Calculated properties

CaCN$_2$(01$\bar{1}$2)/hexagonal BN(0001) interface | r2SCAN+rVV10 | work of separation: 0.35 J/m^2 | closest atomic contact across the interface: 2.98 Å | interfacial dipole energy: 0.31 eV
Na(110) on TiC(001) (rock salt structure) | r2SCAN+rVV10 | work of separation: 1.00 J/m^2 | adhesion energy W$_{ad}$ (capped at twice the metal's surface energy): 0.53 J/m^2 | θ$_c$: 0 ° | interfacial distance: 2.50 Å
TiN(001) coating on Al$_2$O$_3$(11$\bar{2}$0) (corundum structure) | r2SCAN+rVV10 (remark: this method failed a lab check: a work of adhesion's change between two substrates) | work of separation: 0.93 J/m^2 | adhesion energy W$_{ad}$ (capped at twice the metal's surface energy): 0.93 J/m^2 | θ$_c$: 118 °
CuZn(110) coating on Ta-ended TaB$_2$(0001) (aluminium diboride structure) | r2SCAN+rVV10 | work of separation: 4.09 J/m^2 | adhesion energy W$_{ad}$ (capped at twice the metal's surface energy): 3.23 J/m^2 | θ$_c$: 0 ° | interfacial distance: 2.15 Å
Ti$_2$AlC(0001)/Sm(0001) interface | r2SCAN+rVV10 | work of separation: 3.03 J/m^2 | closest atomic contact across the interface: 3.01 Å | work function of the film minus that of the substrate: 1.44 eV
Rh(111) on V2O5(001) (shcherbinaite structure) | r2SCAN+rVV10 (remark: this method failed a lab check: a work of adhesion's change between two substrates) | work of separation: 0.93 J/m^2 | adhesion energy W$_{ad}$ (capped at twice the metal's surface energy): 0.93 J/m^2 | θ$_c$: 131 °
NbSb$_2$(20$\bar{1}$)/CaMg$_2$N$_2$(0001) interface | r2SCAN+rVV10 (remark: this method failed a lab check: work of separation) | work of separation: 0.71 J/m^2
SrZnF$_4$(112)/hexagonal CdSe(11$\bar{2}$0) interface | r2SCAN+rVV10 | work of separation: 0.61 J/m^2 | closest atomic contact across the interface: 2.28 Å | interfacial dipole energy: 0.19 eV